Calculations on the (100) surface of Th2S3-type Ti2O3 in Pnma (7.9 Å film) with PBEsol yield a WF of 4.51 eV. As measured, Ti2O3 (R-3c) has a work function of 3.9 eV (single crystal, (10-12) face, UHV cleaved).
With r2SCAN, we obtain for the (100) facet of IrPdSi₂ in Pmn2₁ (5.2 Å slab) (remark: doubtful: it includes the strain energy of another functional's geometry) a γ_surf of 1.92 J m-2.
Calculations on the (110) facet of L10 NiZn in P4/mmm (5.8 Å slab) with vdW-DF2 yield a D(E) averaged from about 0.2 eV below to about 0.2 eV above EF of 0.464 states/eV per atom.
With optB88-vdW, we obtain for a Ga_Si center (10-fold site) in Ta₅Si₃ in Fmmm (1 of 12 replaced) (remark: doubtful: it includes the strain energy of another functional's geometry) a ΔE_sub of 0.44 eV.
Calculations on ordered Hg₀.₅Zn₀.₅Se₀.₅Te₀.₅ in R3m with PET-MAD-S 1.6+D3(BJ) (machine-learned potential) yield a bulk modulus B0 of 48 GPa.
Calculations on a film, in (112̄0) orientation, of Ca₂N (ca. 9 Å thick) with PBEsol yield a WF of 2.36 eV.
Calculations on ordered SrHf₀.₅Zr₀.₅O₃ in I4/m with LAK (remark: doubtful: it includes the strain energy of another functional's geometry) yield an alloy formation enthalpy from the I4/mcm parent compounds SrZrO₃ and SrHfO₃ of 0.144 meV atom⁻¹.
Calculations on FeB-type TiSi in Pnma with r2SCAN yield a D(E) averaged from about 0.4 eV below to about 0.4 eV above EF of 0.371 states/eV per atom.
Calculations on a neutral V_Ga center in wurtzite GaN (supercell of 36 atoms) with PBE yield a cell spin magnetic moment of 2.998 μB and a maximum local spin moment of 0.238 μB.
Calculations on the (100) surface of TaNb3N4 in Imm2 (4.4 Å film) with PET-MAD-S 1.6 (machine-learned potential) yield a γ_surf of 3.28 J m-2.
Calculations on the (0001) facet of trigonal Te (9.9 Å slab) with r2SCAN yield an average distance from each atom to its closest neighbor of 2.773 Å, a separation of the film's two opposite outermost atomic planes of 6.972 Å and a smallest interatomic separation of 2.683 Å.
With PBE, we obtain for the (100) facet of HfGeO₄ in Cmmm (9.8 Å slab) an ionization potential of 7.66 eV.
Calculations on a neutral Zr vacancy (site 3 of 4) in HfZr7N8 in C2/m (32-atom cell) with r2SCAN yield a D(E) averaged from about 0.4 eV below to about 0.4 eV above EF of 0.267 states/eV per atom.
Calculations on the (010) facet of C54 TiSi₂ in Fddd (4.1 Å slab) with LDA yield a γ_surf of 2.30 J m-2.
With r2SCAN, we obtain for antifluorite Li₂Se a calculated lowest direct bandgap of 4.089 eV.
With HSE06@PBE, we obtain for the (0001) facet of beta-Si₃N₄ (4.4 Å slab) a calculated bandgap of 2.66 eV. When bulk Si3N4 (γ, spinel, Fd-3m) is measured, the band gap is 5.05 eV.
With PBEsol, we obtain for the (110) surface of V in Im-3m (16.7 Å film) a γ_surf of 2.70 J m-2. Experimentally, V (bcc, Im-3m) has a mean surface energy of 2.5 J/m².
With PBE, we obtain for Mg2ZnO3 in I4/mmm (remark: doubtful: it includes the strain energy of another functional's geometry) a formation energy from the elements of -2.25 eV atom⁻¹.
With PBE, we obtain for a Br_S center in wurtzite CdS in P6₃mc (with 5.56% bromine) a length of lattice vector a of 4.229 Å, a c-axis length of 6.909 Å, an average distance from the dopant site to its 4 nearest neighbors of 2.909 Å and a relative change in volume per atom of 2.472 %.
Calculations on the (100) facet of Cu2Sb-type MnAlGe (7.7 Å slab) with LDA yield a WF of 4.58 eV.
With PBEsol, we obtain for a neutral Ce vacancy in Ag2CeYSe4 in C2/m (32-atom cell) an average displacement of first-nearest-neighbor atoms away from the defect site of -0.122 Å and a maximum host-atom displacement of 1.004 Å.
With GFN1-xTB (tight binding), we obtain for ordered Sn₀.₃₇₅Si₀.₁₂₅Ge₀.₅ in P4̄3m an average volume per atom of 26.7 A^3/atom.
Calculations on the (101̄0) facet of hcp Al in P6₃/mmc (12.3 Å slab) with r2SCAN yield a WF of 4.07 eV. When Al (phase not stated) is measured, the work function is 4.25 eV (average of many determinations).
Calculations on the (010) surface of Mg3Zn2O5 in Immm (6.4 Å film) with PBE yield an ionization potential of 5.17 eV.